{"formula": "Al2 Au2 Ni2 Ta1 Zr1", "sg": "P3m1, trigonal", "xc": "DFT (LDA)", "ΔEf [eV atom⁻¹]": -0.5}
{"formula": "Ge2 Ni1 Pt2 V1", "sg": "P-4m2, tetragonal", "xc": "MACE-MPA-0 (machine-learned potential)", "ΔEf [eV atom⁻¹]": -0.3}
{"formula": "Al5 As3 B3 Sb5", "sg": "R3m, rhombohedral", "xc": "DFT (r2SCAN)", "ΔEf [eV atom⁻¹]": 0.0}
{"formula": "filled beta-cristobalite-type CsTaN2", "sg": "Fd-3m, cubic", "xc": "optB88-vdW", "ΔEf [eV atom⁻¹]": -1.4}
{"formula": "NaAlSiO4", "sg": "I-4", "case": "I-4 order with 33% unlike pairs", "xc": "hybrid DFT (HSE06)", "ΔEf [eV atom⁻¹]": -2.8, "experimental value": "NaAlSiO4 (nepheline, P63): formation enthalpy = -3.1245 eV/atom (single crystal)"}
{"formula": "Pb1 Se6 Sn4 Zn1", "sg": "C2/m, monoclinic", "xc": "DFT (r2SCAN)", "ΔEf [eV atom⁻¹]": -0.5}
{"formula": "Al4Te4BrClI2", "sg": "P1", "xc": "DFT (LDA)", "remark": "doubtful: it includes the strain energy of another functional's geometry", "ΔEf [eV atom⁻¹]": -0.8}
{"formula": "Co1 Mn1 Sb2 Ti2", "sg": "R3m, rhombohedral", "xc": "DFT (LDA)", "remark": "doubtful: it includes the strain energy of another functional's geometry", "ΔEf [eV atom⁻¹]": -0.4}
{"formula": "Ta2Nb3", "sg": "I4/mmm", "xc": "mBEEF", "ΔEf [eV atom⁻¹]": 0.0}
{"formula": "ordered In0.125Ga0.375Al0.5Sb", "sg": "R3m, rhombohedral", "xc": "MACE-MPA-0+D3(BJ) (machine-learned potential)", "ΔEf [eV atom⁻¹]": -0.1}
{"formula": "ordered GaP0.75As0.25", "sg": "I-42m, tetragonal", "xc": "hybrid DFT (HSE06)", "ΔEf [eV atom⁻¹]": -0.5}
{"formula": "Cd2Nb2O7", "sg": "C2/m", "xc": "DFT (LDA)", "remark": "doubtful: it includes the strain energy of another functional's geometry", "ΔEf [eV atom⁻¹]": -2.4}